Calculated properties

PBEsol ΔSCF on r²SCAN+rVV10 geometries gives a surface Si atom (bonded to 2 Si and 2 Ti, and to N of the adsorbate; 0.2 Å above the adsorbate-free surface's top heavy atom) beside intact adsorbed N2 on clean (001) face of TiSi2 in the C54 structure (coverage 0.64 × 10¹⁴ cm⁻²) (remark: its lab check passed, but had no case like this; the thin slab distorts; the surface is metastable, as it has a lower form; a bond of the surface opens) a Si 2p3/2 binding energy (referenced to the Fermi level, calibrated to one measured line) of 99.72 eV and a Si 2p3/2 binding energy shift relative to the substrate peak of 0.56 eV.
harmonic transition-state theory on optB88-vdW//rev-vdW-DF2 predicts that the formation of MoBr4* and NH3* from Mo(NH3)Br4* on the Mo/N-terminated (001) facet of β-phase Mo2N (remark: the same calculation in rev-vdW-DF2 missed its lab check on barriers; no saddle was found on the path) has a log10 k_fwd (s⁻¹) at 200 °C of 4.5, a log10 k_fwd (s⁻¹) at 300 °C of 6.8 and a log10 k_fwd (s⁻¹) at 400 °C of 8.4.
r²SCAN gives interstitial As in zinc-blende ZnSe (F-43m) a Bader charge of the As atom in charge state +2 of 0.31 e, a Bader charge of the As atom in charge state +1 of 0.10 e, a Bader charge of the As atom in charge state 0 of -0.27 e and a Bader charge of the As atom in charge state -1 of -0.49 e.
rev-vdW-DF2 predicts that 6-layer WSe2 with AbA BcB AbA BcB AbA BcB stacking (site letters run upward through the stack, cations lowercase and anions uppercase) (remark: not checked against measurements) has a lattice const. (fixed to the 1L value) of 3.299 Å, an interlayer binding energy per unit area per interface of 22.49 meV/Å², an electrostatic potential offset between vacuum plateaus (top minus bottom) of -53.3 mV and an out-of-plane 2D polarization (positive upward) of -0.472 pC/m.
CCSD(T)//ωB97X-D3(BJ) predicts that dissociative electron ionisation of an isolated HfH2Cl2 molecule giving neutral HfHCl2, H⁺ and 2 outgoing electrons (remark: not checked against measurements) has a thermochemical threshold at 0 K of 16.90 eV.
B2GP-PLYP-D3(BJ)//ωB97X-D3(BJ) gives the gas-phase dissociative electron attachment e⁻ + InMe(SiMe3) → InMe⁻ + SiMe3 (remark: not checked against measurements) a thermochemical threshold at 0 K of 0.97 eV.
r²SCAN gives Co-doped polar orthorhombic ZrO2 (Pca2₁) with Co on 6.25% of cation sites and charge-compensating vacancies on 3.12% of O sites (stress-free, one SQS (Zr30Co2O62), homogeneous switching, polar layers become spacers and spacers become polar) (remark: the same calculation in r2SCAN+rVV10 missed its lab check; real films switch at far lower fields) an intrinsic Ec from the steepest slope of the path (forward) of 7.7 MV/cm and an ideal coercive field from the steepest point of the switching energy profile, backward of 2.5 MV/cm.
LAK on r²SCAN geometries gives an O atom (bonded to 2 Ga and 1 Zn; 2.48 Å from the defect) at an O vacancy holding one H (charge -1; as H on metal; the missing O was bonded to 1 In and 3 Ga; nearest metals Ga at 1.8 Å, Ga at 2.2 Å, In at 2.2 Å, Ga at 2.4 Å and Ga at 3.0 Å) in amorphous In-Ga-Zn-O (In:Ga:Zn = 1:3:2) (remark: such values missed their lab check; a learned potential made the glass; metals trap two of the electrons, and in HSE06 such forms are almost never as stable as charge +1; includes a lasting rearrangement of the glass; the sign means little, as η is near 1) a ¹⁷O NMR quadrupolar coupling parameter C_Q of 4.95 MHz.